Simulation summary

EAM (force field) predicts that TiMo2 in P-3m1, #164 (remark: without LO-TO splitting) has a top zone-centre optical mode of 279 cm⁻¹.

SCAN predicts that BeHg5Te6 in Cm, #8 has a computed energy gap of 0.0 eV.

optB88-vdW predicts that a neutral V_Rb center in RbLiCrO4 in P31c, #159 (supercell size: 42 atoms) has a total spin magnetic moment of the cell of 0.999 μB and a maximum site-projected spin moment of 0.068 μB.

GGA-PBEsol predicts that the Sc2InAlN4 (110) surface in P4mm, #99 (6.7 Å thick film) has an ionization energy of 3.9 eV.